Calculated properties

| compound | method | result |
|---|---|---|
| TiO2 (112) (I4_1/amd) on a SrTiO3 (100) (Pm-3m) substrate | r²SCAN+rVV10 | ideal work of separation 1.53 J/m2; minimum distance across the interface d_min 1.84 Å; interface dipole Δ 1.26 eV |
| Fm-3m PrH2(110) on Fm-3m TaN(100), fit 2 | r²SCAN+rVV10 | ideal work of separation 1.66 J/m2; minimum distance across the interface d_min 1.87 Å; ΔΦ (film relative to the substrate) -1.25 eV |